Simulation summary

r²SCAN predicts that intermetallic Ni2Au in No. 164 (with the lattice vectors of Rh2Au) has an elastic constant C12 of 90.24 GPa, an elastic constant C13 of 42.06 GPa, an elastic constant C33 of 75.57 GPa, an elastic constant C44 of 18.70 GPa, a highest spin magnetic moment among all atomic sites of 0.814 μ_B and a νH of 0.336.